Within HSE06 on r2SCAN geometries, a Zn atom (bonded to 3 O and 1 H; to 4 O without the defect; 1.67 Å from the defect) at an O vacancy holding one H (charge +1; as H on metal; the missing O was bonded to 4 Zn; nearest metals Zn at 1.9 Å, Zn at 2.0 Å, Zn at 2.0 Å, Zn at 2.4 Å and Zn at 3.1 Å) in amorphous Ga-Zn mixed oxide with a molar Ga-to-Zn ratio of 1:5 (remark: such values missed their lab check; a learned potential made the glass) is found to have a zinc-67 quadrupolar coupling C_Q of -18.5 MHz.

Hf0.5Zr0.5O2 in the tetragonal P42/nmc structure with Eu replacing 12.5% of the cations, charge-balanced by vacancies on 3.12% of the O sites (σ = 0, single SQS configuration, Hf14Zr14Eu4O62) was studied in LDA (remark: the same calculation in r2SCAN+rVV10 missed its lab check; the tetragonal cell is distorted, and is tetragonal only on average; nearer to cubic than to tetragonal), where its tr(ε^S)/3 (static, relative) equals 28.6, its ε_min^S (static, smallest principal value) equals 25.5, its intermediate principal static κ at fixed strain equals 29.4 and its largest principal static dielectric constant at fixed strain equals 30.9.

gaseous BCl3(NHMe2) (name: trichloro(dimethylamine)boron) was studied in binary-encounter-Bethe (BEB) theory on G0W0 levels//ωB97X-D3(BJ) (remark: not checked against measurements), where its E(σ_max) for electron-impact ionization equals 70 eV.

Within optB86b-vdW on r2SCAN geometries, V migration by the interstitial mechanism in NbB2 [P6/mmm] (remark: not checked against measurements) is found to have a barrier to migration parallel to the (001) plane of 1.23 eV, an Em (3D) of 1.97 eV, a highest saddle-point energy along the V diffusion path relative to bulk V of 9.06 eV, an energy cost of the true interstitial over the most stable form, where it replaces a host atom on its site of 0.90 eV and a diffusion barrier between interstitial sites, excluding paths that rest on a host atom's site of 0.33 eV.

interstitial O near the a-HfO2/a-Al2O3 interface (z = 5.8 Å into a-HfO2 (z = 0 at interface 1), bonding neighbors: q = +2, 3 Hf + 1 O, and q = -2, 4 Hf) was studied in TASK (remark: one site in one model; the glass itself may hold the carrier; includes a wider rearrangement of the stack; the defect moves or rebonds away from this site; not converged with the cell's size; its depth differs with its charge; the same calculation in HSE06 missed its lab check), where its ε(0/-2) − E_VBM, a-HfO2 equals 0.43 eV.

Within optB88-vdW on rev-vdW-DF2 geometries, an ordered monolayer of the amine C6H7N (R-NH2 → RNH2*, R = phenyl) on bare AlN(10-10) surface (2-molecule cell, 2.59 molecules/nm²) (remark: not checked against measurements; protons moved, so the layer isn't quite the equation's product) is found to have a per-molecule reaction energy ΔEr (from the uncoated surface and gaseous reactant, ΔEr < 0 favorable) of -3.28 eV.

Within G0W0@ωB97X-D3(BJ)//ωB97X-D3(BJ), gaseous CF2Cl (name: chlorodifluoromethyl radical) (remark: not checked against measurements) is found to have an ionisation energy of occupied level 7, counted from the highest, degenerate levels grouped of 16.6 eV, an ionisation energy of occupied level 8, counted from the highest, degenerate levels grouped of 17.1 eV, an ionisation energy of occupied level 9, counted from the highest, degenerate levels grouped of 18.3 eV, an ionisation energy of occupied level 10, counted from the highest, degenerate levels grouped of 19.2 eV, an ionisation energy of occupied level 11, counted from the highest, degenerate levels grouped of 19.3 eV and an ionisation energy of occupied level 12, counted from the highest, degenerate levels grouped of 20.4 eV.

Within rev-vdW-DF2, the Nb_Co defect 0.1 Å beneath the Co/Si-terminated (100) surface of CoSi (remark: this method missed its lab check on pure metals; the clean slab may be magnetic) is found to have a Nb-on-Co substitutional formation energy E_form with chemical potentials from the elemental solids (Co ferromagnetic) of 1.07 eV.

diffusion of tungsten in bulk ruthenium was studied in r2SCAN+rVV10 (remark: the same calculation in r2SCAN missed its lab check), where its Em(W_Ru–V_Ru) equals 2.51 eV.

An In atom (bonded to 5 O and 1 H; to 6 O without the defect; 2.08 Å from the defect) at interstitial H (charge -1; as H on metal; nearest metals In at 1.9 Å, In at 2.1 Å, In at 2.9 Å, In at 3.3 Å and In at 3.4 Å) in amorphous In2O3 was studied in r2SCAN (remark: such values missed their lab check, which had only other elements; a learned potential made the glass; usually not the lowest form at this charge), where its C_Q (e²qQ/h) of ¹¹⁵In equals -277 MHz and its asymmetry ηQ of the quadrupole coupling tensor equals 0.69.

CNH(a) → CN(a) + H(a) on Ti5Si3(0001)-Si/Ti was studied in rev-vdW-DF2 (remark: this method missed its lab check; the program warned about an electronic state; an adsorbed atom has sunk below the surface), where its activation energy from the adsorbed reactant equals 0.03 eV.

Within HISS, an O vacancy with added F near the interface of amorphous ZrO2 on amorphous Al2O3 (0.1 Å into the amorphous Al2O3 from interface 1) (remark: one site in one model; the defect moves or rebonds away from this site; includes a wider rearrangement of the stack; not checked against measurements) is found to have an energy required to remove the F atom to a free neutral atom at fixed defect charge +1 of 5.74 eV.

A nearest-neighbor V_Ga–In_Ga pair in β-Ga2O3 [C2/m, #12] (charge -3, on the Ga site with 4 O at 1.84 to 1.87 Å, the Ga site with 4 O at 1.84 to 1.87 Å, the Ga site with 4 O at 1.84 to 1.87 Å and the Ga site with 6 O at 1.94 to 2.08 Å, atom: In with 6 O at 2.08 to 2.24 Å, part of the defect) was studied in r2SCAN, where its ground-state partial charge on indium from Bader analysis equals 1.98 e.

B on C's site next to Mg on Si's site in 4H-SiC [P63mc] (on the quasi-cubic site of C and the quasi-cubic site of Si, net spin 2 μB at charge +1 and 1 μB at charge 0, in a metastable form at charge 0) was studied in r2SCAN + one-dimensional multiphonon theory with HSE06 coupling (remark: one charge is never the lowest (negative U); from an extrapolated curve; other routes probably dominate; such values missed their lab check badly, and real capture can be far faster), where its σn (direct multiphonon, 300 K, q = +1) equals 6.7e-16 cm².

Within DD-PBE0 on HSE06 geometries, Cd on Si's site in α-quartz SiO2 [P3221] (charge +1, spin 3/2, about C1 symmetry, nucleus: O with 1 Si at 1.67 Å, with the most spin) (remark: a lower, rearranged state exists) is found to have an isotropic hyperfine interaction with the oxygen-17 nucleus of -25.6 MHz, an axial component of the ¹⁷O hyperfine tensor, (A∥ − A_iso)/2 of -44.8 MHz, an e²qQ/h for ¹⁷O of -15.3 MHz and an atomic spin population (Voronoi partitioning) of 0.960 electrons.

AlH(CH3)2* + CuCl* -> AlH(CH3)2Cl* + Cu* on Al/Cu-terminated η2 CuAl (001) (lattice parameters b < c < a) was studied in rev-vdW-DF2 (remark: this method missed its lab check), where its E_act vs. separately adsorbed reactants equals 0.55 eV.